Simulation summary

scalar-relativistic PBE0 predicts that an isolated pair of neutral He and Cr atoms (lowest electronic state found, relative to the separate atoms) (remark: not checked against measurements) has an interaction energy at a separation of 2 Å of 0.413 eV, an interaction energy at a separation of 2.2 Å of 0.271 eV, an interaction energy at a separation of 2.4 Å of 0.180 eV, an interaction energy at a separation of 2.6 Å of 0.118 eV and an interaction energy at a separation of 2.8 Å of 0.075 eV.

scalar-relativistic ωB97M-V gives the isolated neutral Li–Cl diatomic system (lowest-energy state found, with respect to the isolated atoms) (remark: not checked against measurements) an interaction energy at a separation of 1.2 Å of 6.270 eV, an interaction energy at a separation of 1.3 Å of 2.306 eV, an interaction energy at a separation of 1.4 Å of -0.421 eV and an interaction energy at a separation of 1.5 Å of -2.249 eV.